ordered Sn1.25Ge0.25Si0.5C (space group P1) | DFT (PBEsol) | near-Fermi-level density of states (DOS, window half-width ≈ 0.4 eV) 0.224 states/eV per atom | mixing enthalpy with respect to Cm Ge3SiC2 and Cm Sn3SiC2 27.65 meV per atom
Sr2FeO3Cl (space group P4/nmm), nitrogen substituting for oxygen (NO) (next to 1 Fe), x_N = 16.7% | DFT (PBEsol) | near-Fermi-level density of states (DOS, window half-width ≈ 0.4 eV) 0.376 states/eV per atom | spin polarization around the Fermi energy -48.77 % | net spin magnetisation per cell 7.569 Bohr magnetons | maximum local spin moment 3.480 Bohr magnetons
TiPdNi4 (space group F-43m), neutral palladium-on-titanium antisite (PdTi), periodic cell with 24 atoms | DFT-LDA | near-Fermi-level density of states (DOS, window half-width ≈ 0.4 eV) 1.228 states/eV per atom
W3ReSe8 (space group Pmm2), Mo substituting for W (site 3 of 3), 1 in 6 | DFT-LDA (remark: doubtful: the average over energy may be far from the value at the Fermi level itself, and can even change the other way) | near-Fermi-level density of states (DOS, window half-width ≈ 0.4 eV) 0.226 states/eV per atom
LaYAuZn (space group P4mm), neutral yttrium vacancy defect (VY), periodic cell with 32 atoms | r2SCAN+SOC | near-Fermi-level density of states (DOS, window half-width ≈ 0.4 eV) 0.735 states/eV per atom
Y2PtSi3 (space group P6/mmm), Ge substituting for Si, 1 in 12 | AM05 | near-Fermi-level density of states (DOS, window half-width ≈ 0.4 eV) 0.336 states/eV per atom
SrIr5Zn7 (space group C2), Ga substituting for Zn (next to 4 Ir and 6 Zn), 1 in 14 | HSE06 hybrid DFT | near-Fermi-level density of states (DOS, window half-width ≈ 0.4 eV) 0.379 states/eV per atom
Hf2TiPd2Ni2Sb4 (space group P1), Co substituting for Ni (site 1 of 2), 1 in 6 | DFT (PBEsol) | near-Fermi-level density of states (DOS, window half-width ≈ 0.4 eV) 0.418 states/eV per atom
Hf3Si2 (space group P4/mbm), Be substituting for Si, 1 in 12 | r2SCAN meta-GGA | near-Fermi-level density of states (DOS, window half-width ≈ 0.4 eV) 0.642 states/eV per atom
RuCu3Al4 (space group P4/mmm), indium substituting for aluminum (InAl), 1 out of 16 | DFT (PBEsol) | near-Fermi-level density of states (DOS, window half-width ≈ 0.4 eV) 0.344 states/eV per atom
Rh2CuAl8 (space group C2/m) | optB86b-vdW | near-Fermi-level density of states (DOS, window half-width ≈ 0.4 eV) 0.301 states/eV per atom
Co2Pt6Cu5Ni3 (space group C2) | r2SCAN meta-GGA | near-Fermi-level density of states (DOS, window half-width ≈ 0.4 eV) 0.788 states/eV per atom | spin polarization around the Fermi energy -52.06 % | maximum local spin moment 2.133 Bohr magnetons
TiPt4Ni3Si8 (space group Pm), neutral Ti-on-Ni antisite (site 2 of 3), 32-atom cell | HSE06 hybrid DFT | near-Fermi-level density of states (DOS, window half-width ≈ 0.4 eV) 0.293 states/eV per atom
Mn2Fe5Ni7 (space group P4/mmm), cobalt substituting for nickel (CoNi) (site 1 of 4), x_Co = 14.3% | DFT (PBEsol) | near-Fermi-level density of states (DOS, window half-width ≈ 0.4 eV) 1.054 states/eV per atom | spin polarization around the Fermi energy 3.25 % | net spin magnetisation per cell 17.83 Bohr magnetons | maximum local spin moment 2.550 Bohr magnetons
Ti3B2 (space group P4/mbm), vanadium substituting for titanium (12-fold site), 1 out of 18 | DFT (PBEsol) | near-Fermi-level density of states (DOS, window half-width ≈ 0.4 eV) 0.927 states/eV per atom
TiF, bromine substituting for fluorine (BrF) in a sheet, 1 out of 18 | r2SCAN+SOC | near-Fermi-level density of states (DOS, window half-width ≈ 0.4 eV) 0.421 states/eV per atom
Ni2B (space group Fm-3m), neutral boron vacancy defect (VB), periodic cell with 24 atoms | DFT-LDA | near-Fermi-level density of states (DOS, window half-width ≈ 0.4 eV) 0.581 states/eV per atom
Fe5Pt3 (space group Cmmm), Pd substituting for Pt (next to 8 Fe and 4 Pt), 1 in 12 | DFT (PBEsol) | near-Fermi-level density of states (DOS, window half-width ≈ 0.4 eV) 1.011 states/eV per atom | spin polarization around the Fermi energy -31.92 % | net spin magnetisation per cell 58.33 Bohr magnetons | maximum local spin moment 2.786 Bohr magnetons
Ca2AgIn8 (space group P4/mmm) | r2SCAN meta-GGA | near-Fermi-level density of states (DOS, window half-width ≈ 0.4 eV) 0.409 states/eV per atom
Ti4AgIn3 (space group I4/mmm), neutral indium-on-titanium antisite (InTi), periodic cell with 32 atoms | HSE06 hybrid DFT | near-Fermi-level density of states (DOS, window half-width ≈ 0.4 eV) 0.670 states/eV per atom
AuBi2Sb (space group R-3m), neutral bismuth vacancy defect (VBi), periodic cell with 28 atoms | N12 | near-Fermi-level density of states (DOS, window half-width ≈ 0.4 eV) 0.501 states/eV per atom
CaTiIr2Ge (space group I-4m2), neutral titanium-on-calcium antisite (TiCa), periodic cell with 25 atoms | DFT (PBEsol) | near-Fermi-level density of states (DOS, window half-width ≈ 0.4 eV) 0.659 states/eV per atom
HfV8W3 (space group P3m1), neutral Hf-on-V antisite (site 1 of 4), 36-atom cell | mBEEF | near-Fermi-level density of states (DOS, window half-width ≈ 0.4 eV) 0.737 states/eV per atom
FeCo3Ni3 (space group P6_3/m) | HSE12s (remark: doubtful: the cells may be in different spin or electronic states, so their differences needn't come from the stated change) | near-Fermi-level density of states (DOS, window half-width ≈ 0.4 eV) 0.436 states/eV per atom | spin polarization around the Fermi energy -52.12 % | maximum local spin moment 3.471 Bohr magnetons